- reaction Ru(Me-amd)2(CO)2(g) + 1/2 Si2H6(g) → RuSi(s) + 2 CH3NCCH2(g) + 2 HCN(g) + 2 CO(g) + 9/2 H2(g), Me-amd: N,N'-dimethylacetamidinate: rev-vdW-DF2 (remark: this method missed its lab check, putting depositions too far uphill) electronic reaction energy ΔE_r 7.54 eV, Gibbs free energy of reaction at 200 °C and 1 bar partial pressure of each gas 0.40 eV, Gibbs free energy of reaction at 300 °C and 1 bar partial pressure of each gas -0.84 eV, Gibbs free energy of reaction at 400 °C and 1 bar partial pressure of each gas -2.10 eV
- NiAs-type lanthanum monoiodide, geometry optimized at the r²SCAN level: LAK (remark: the structure isn't fully relaxed; without dispersion, so weakly bound layers or chains may lie too far apart) ρ₀λ product along a (constant mean free path approximation) 27.9 ×10⁻¹⁶ Ω m², ρλ along the c axis at constant λ 100 ×10⁻¹⁶ Ω m², ρλ product (constant mean free path, from the direction-averaged conductivity) 36.8 ×10⁻¹⁶ Ω m²
- zinc-blende GaAs (F-43m), B on Ga's site next to O on As's site, in its lowest form at each charge: HSE06 defect level E(+1/-1) − E_v, hydrostatic strain with ΔV/V₀ = -1.5% 0.638 eV, defect level E(+1/-1) − E_v, hydrostatic strain with ΔV/V₀ = +1.5% 0.775 eV, charge transition level ε(+1/-1) relative to the VBM at -2% biaxial strain in the (001) plane, most favorable defect orientation 0.417 eV, charge transition level ε(+1/-1) relative to the VBM at +2% biaxial strain in the (001) plane, most favorable defect orientation 0.632 eV, thermodynamic transition level (+1/-1) relative to the valence band maximum, uniaxial stress along [110] giving -1% strain, energetically preferred orientation 0.573 eV, thermodynamic transition level (+1/-1) relative to the valence band maximum, uniaxial stress along [110] giving +1% strain, energetically preferred orientation 0.689 eV
- two-atom system of uncharged Se and Ta in free space, lowest state found, referenced to the free atoms: scalar-relativistic LDA (remark: not checked against measurements) interaction energy ΔE_int at 0.8 Å 494.3 eV, interaction energy ΔE_int at 0.9 Å 302.3 eV
- α-cristobalite SiO2(101) with 4.9 single silanols per nm², reaction O-SiH2I* + H2O → O-SiH2(OH)* + HI (co-reactant's ligand exchange; following O-H* + SiH2I2 → O-SiH2I* + HI; the grafted Si is bonded to one O of the surface), 1.63 nm² cell: r2SCAN+rVV10 ZPE correction to the adsorption energy of the unreacted adsorbed state 0.12 eV, zero-point energy correction to the reaction energy from the separated reactants to the separated products -0.03 eV
- bcc Mo(110) with 8.0 × 10¹⁴ atoms/cm² of randomly deposited C after a post-deposition anneal, ensemble average over 2 supercells, each 112 Å² in surface area: r2SCAN (remark: not checked against measurements) k∥-conserving fraction of electron reflection 0.29, share of reflected electrons that change band 0.43
- amorphous In-Ga-Zn oxide (In:Ga:Zn = 3:1:1), Ga atom (bonded to 5 O; to 4 O without the defect; 3.01 Å from the defect) at an O vacancy holding two H (charge +2; as one H on metal and a hydroxyl; the missing O was bonded to 3 In and 1 Ga; nearest metals Ga at 1.7 Å, In at 2.3 Å, In at 2.6 Å, In at 2.9 Å and In at 3.3 Å): LAK on r2SCAN geometries (remark: such values missed their lab check; a learned potential made the glass; the sign means little, as η is near 1) ⁷¹Ga QCC (C_Q) -16.1 MHz
- hydroxyl-covered (0001) face of alpha-Al2O3 with 15.3 bridged OH groups/nm², band of the O-H stretch of hydrogen-bonded OH bonded to two Al and Hf (2 modes per cell) at the reacting site before the step O-H* + O-HfCl3* → (O)2HfCl2* + HCl (earlier: HfCl4 binds at O-H and loses Cl as HCl), A_cell = 1.4 nm²: r2SCAN+rVV10 (remark: not checked against measurements) per-cell infrared absorption intensity for light polarized normal to the surface 8.7 km/mol
- O penetration into Al3Sc(111) (Al/Sc termination), oxygen at 1.1 atoms per nm², moving from its lowest energy minimum at depths up to 2.15 Å to its lowest at depths of 2.15 to 4.3 Å: BEEF-vdW on rescaled rev-vdW-DF2 geometries (remark: not checked against measurements) zero-point-exclusive overall barrier height 0.43 eV
- bare W(110) surface, reaction MoCl5 → MoCl4* + Cl* at a full inhibitor layer of trimethylamine (bound by NMe3 → C3H8N* + ½ H2; 3.4 per nm²), slab cell with a surface area of 1.48 nm²: r2SCAN+rVV10 (remark: not checked against measurements) transition-state energy relative to the separated reactants -3.48 eV, transition-state energy relative to the adsorbed state 0.27 eV, ΔE_TS = E_TS(with inhibitor) − E_TS(without inhibitor), best site on each surface 3.28 eV, energy change of reaction from isolated reactants to adsorbed products -3.55 eV
- aqueous cleavage of the Hf-O bond of Hf(OH)3-OY(OH)2(H2O) (a cluster model of doped or mixed HfO2) by HF, microsolvated by 3 extra waters, 1 mol/L etchant, metal binds the entering ligand first: r2SCAN-D4/SMD//B3LYP-D4 (remark: this method missed its lab check; includes the metal's uptake of water; the metal may hold too few waters; forms with a further bridge, which can be much lower, were left out) complexation free energy at 25 °C (reactant complex minus separated reactants) -104.6 kJ mol⁻¹, free energy of the Hf–F bond-forming transition state TS1 relative to the isolated reactants at 25 °C -83.6 kJ mol⁻¹, G(intermediate) − G(separated reactants) at 25 °C (bond intact, new non-aqua ligand on the metal) -145.8 kJ mol⁻¹, relative free energy of TS2 at 25 °C (Hf-O cleavage, separated reactants taken as zero) -89.4 kJ mol⁻¹, relative free energy of the product complex (PC) at 25 °C, with the sum of the isolated reactants set to zero -111.5 kJ mol⁻¹
- loss of OH from InO(OH) to give InO in the gas phase: PBE0-D3(BJ)//ωB97X-D3(BJ) (remark: not checked against measurements) bond strength (BDE, 0 K) 2.83 eV